Computed values

Crystal, Functional, Remark, Reaction energy (each species adsorbed separately) [eV]
elementary step CHCCCH* + * → CHCCC* + H* on Ru(10-15), RPBE//rev-vdW-DF2, not checked against measurements, 0.04